Computed values

According to r²SCAN+U, CaNpZrO6 in #163 has a site moments (Np) of 1.05 μB and a site moments (O) of -0.05 μB.
At the r²SCAN level, Ca5MgPd6 in #71 shows a volume of 20.5 Å³ per atom.